DFT results

Q: What does TASK give for ordered Sn0.125Ge0.75Si0.125 [I-4, No. 82]?
A: The median energy of the optical transitions is 3.845 eV.

Task: estimate the DFT-PBEsol result for KAlS2 [C2/c, No. 15].
Answer: median energy of the optical transitions 6.963 eV